When CsBiS2 in R3m is calculated with optB88-vdW, the volume is 31.1 Å³ per atom.
When NaLi2AgI4 in I-42m (uniaxial strain ∥ [110]: -4.5%) is calculated with r²SCAN, the volume is 35.7 Å³ per atom.
We ran LDA on ordered In0.5Al0.5S in I212121 and found that its volume is 24.5 Å³ per atom.
We ran r²SCAN on Ag3NbS4 in I-43m and found that its volume is 19.6 Å³ per atom.
When SrTl2P2 in P63/mmc is calculated with r²SCAN, the volume is 27.9 Å³ per atom.
When TaSiP in P4/nmm is calculated with rev-vdW-DF2, the volume is 15.2 Å³ per atom.
We ran rVV10 on Hf3STe3Se2 in P1 and found that its volume is 28.6 Å³ per atom.
We ran HSE06 on MgCuSi in P4/nmm and found that its volume is 15.8 Å³ per atom.
When Rb2LiScCl6 in Fm-3m is calculated with HSE06, the volume is 26.2 Å³ per atom.
When NaLiHgF6 in P312 is calculated with PET-MAD-S 1.6 (machine-learned potential), the volume is 13.3 Å³ per atom.
When Nb6Pt3CuNi2 in C2/m (at 20 GPa) is calculated with PBEsol, the volume is 13.9 Å³ per atom.
When Cs2KLa3TeSe5 in Cm is calculated with PET-MAD-S 1.6 (machine-learned potential), the volume is 36.1 Å³ per atom.
We ran PET-MAD-S 1.6 (machine-learned potential) on LiHg2BSe4 in I-4 ((001) biaxial strain, ε = +3%) and found that its volume is 23.7 Å³ per atom.
We ran PBEsol on Sr2Cr2OTe2F2 in I4/mmm (at 12 GPa) and found that its volume is 15.7 Å³ per atom.
We ran TM on Al4SnAs2Se in I-42m and found that its volume is 24.4 Å³ per atom.
We ran r2SCAN+SOC on SnCSi in P-3m1 and found that its volume is 17.4 Å³ per atom.